Computed values

Within r2SCAN, Gd3Al4SiO11N (No. 22) is found to have a shear modulus of 110 GPa and a Young's modulus of elasticity of 276 GPa.

Sr3Ru3O13 (No. 2) was studied in r2SCAN, where its shear modulus equals 25 GPa and its Young's modulus of elasticity equals 66 GPa.

Within r2SCAN, HfTi3N (No. 31) is found to have a shear modulus of 62 GPa and a Young's modulus of elasticity of 163 GPa.

Rb4Tl2PbHg8CdS16 (No. 1) was studied in r²SCAN+rVV10, where its shear modulus equals 9 GPa and its Young's modulus of elasticity equals 22 GPa.

AgIn3P2Te2 (No. 115) was studied in r²SCAN+rVV10, where its shear modulus equals 20 GPa and its Young's modulus of elasticity equals 54 GPa.

Within PBEsol, ScTi2Al3 (Cmmm) is found to have a shear modulus of 56 GPa and a Young's modulus of elasticity of 142 GPa.

Sc6AsSe5 (No. 12) was studied in r²SCAN+rVV10, where its shear modulus equals 49 GPa and its Young's modulus of elasticity equals 125 GPa.

Within r²SCAN+rVV10, BaMgSbF (No. 129) is found to have a shear modulus of 27 GPa and a Young's modulus of elasticity of 67 GPa.